First-principles data

Compound & Symmetry & System & Method & Surface formation energy [J m⁻²] \\
\hline
PrPdPb & P-62m & (10-11) surface & r2SCAN meta-GGA & 1.01 \\